Calculated properties

Crystal & Space group & Case & Theory & Remark & Result \\
\hline
DyAl2Si & Cmcm & - & r²SCAN & - & energy liberated by reaction with solid Al 0.00 eV per Al atom; first-step aluminum uptake by weight of starting material 0.0 % \\
Ti$_{2}$Ta$_{2}$AlC$_{3}$ (titanium tantalum aluminum carbide) & #194 & - & r²SCAN & the crystal is unstable & energy liberated by reaction with solid Al 0.41 eV per Al atom \\
eta-Ti$_{4}$Ni$_{2}$O & - & species: Al, start: crystal & r²SCAN & - & energy liberated by reaction with solid Al 0.83 eV per Al atom; first-step aluminum uptake by weight of starting material 22.1 % \\
NiSi2 & Fm-3m & - & r²SCAN & - & energy liberated by reaction with solid Al 0.76 eV per Al atom; first-step aluminum uptake by weight of starting material 11.7 % \\
Zr-Nb-Al compound ZrNbAl$_{6}$ & #123 & - & r²SCAN & - & energy liberated by reaction with solid Al 0.00 eV per Al atom; first-step aluminum uptake by weight of starting material 0.0 % \\
ZrB$_{3}$ (zirconium boride) & #166 & - & r²SCAN & the crystal is unstable & energy liberated by reaction with solid Al 8.27 eV per Al atom \\
TiTaC$_{2}$ (titanium tantalum carbide) & #166 & - & r²SCAN & - & energy liberated by reaction with solid Al 0.13 eV per Al atom; first-step aluminum uptake by weight of starting material 15.4 % \\
Ni-Cu-Al compound NiCuAl$_{3}$ & #156 & - & r²SCAN & - & energy liberated by reaction with solid Al 0.00 eV per Al atom; first-step aluminum uptake by weight of starting material 0.0 % \\
antiperovskite Ca3SnO & Pm-3m & species: Al, start: crystal & GGA-PBEsol & - & energy liberated by reaction with solid Al 0.04 eV per Al atom; first-step aluminum uptake by weight of starting material 42.3 % \\
Nb2SiS & Pmm2 & - & r²SCAN & the crystal is unstable & energy liberated by reaction with solid Al 4.58 eV per Al atom \\
WNiP (tungsten nickel phosphide) & #189 & - & r²SCAN & the crystal is unstable & energy liberated by reaction with solid Al 1.87 eV per Al atom \\
hafnium monosilicide (HfSi) & #141 & - & r²SCAN & - & energy liberated by reaction with solid Al 0.02 eV per Al atom; first-step aluminum uptake by weight of starting material 39.2 % \\
Nb$_{2}$CS MAX phase & #194 & - & r²SCAN & the crystal is unstable & energy liberated by reaction with solid Al 0.88 eV per Al atom \\
β-zirconium monosilicide & #63 & species: Al, start: crystal & GGA-PBEsol & - & energy liberated by reaction with solid Al 0.06 eV per Al atom; first-step aluminum uptake by weight of starting material 33.9 % \\